First-principles data

## tetragonal mercury beryllium selenide (HgBeSe2) (space group I-42d), carriers: electrons
PBEsol, with the gap widened to HSE06's results
high-frequency dielectric constant with the band gap corrected to the HSE06 value: 7.5
static relative permittivity εr with the bandgap opened to match HSE06: 14.1

## cubic platinum tin sulfide (PtSnS) (space group P213), carriers: both
PBEsol, with the gap widened to HSE06's results
high-frequency dielectric constant with the band gap corrected to the HSE06 value: 18.1
static relative permittivity εr with the bandgap opened to match HSE06: 25.7

## cubic boron arsenide, carriers: electrons
PBEsol, with the gap widened to HSE06's results
high-frequency dielectric constant with the band gap corrected to the HSE06 value: 8.8
static relative permittivity εr with the bandgap opened to match HSE06: 8.9

## 2H-molybdenum diselenide (space group P63/mmc), carriers: electrons
PBEsol, with the gap widened to HSE06's results
high-frequency dielectric constant with the band gap corrected to the HSE06 value: 11.7
static relative permittivity εr with the bandgap opened to match HSE06: 12.1

## HgBeTe2 (space group I-42d), carriers: holes
PBEsol, with the gap widened to HSE06's results
high-frequency dielectric constant with the band gap corrected to the HSE06 value: 9.0
static relative permittivity εr with the bandgap opened to match HSE06: 13.7

## beta-GaS (space group P63/mmc)
PBEsol, with the gap widened to HSE06's results
high-frequency dielectric constant with the band gap corrected to the HSE06 value: 5.9
static relative permittivity εr with the bandgap opened to match HSE06: 8.2

## rock-salt strontium telluride (space group Fm-3m), carriers: holes
PBEsol, with the gap widened to HSE06's results
high-frequency dielectric constant with the band gap corrected to the HSE06 value: 5.3
static relative permittivity εr with the bandgap opened to match HSE06: 11.6

## cubic Li-Nb-Rh-In compound LiNbRhIn (space group F-43m), carriers: holes
PBEsol, with the gap widened to HSE06's results
high-frequency dielectric constant with the band gap corrected to the HSE06 value: 21.9
static relative permittivity εr with the bandgap opened to match HSE06: 36.3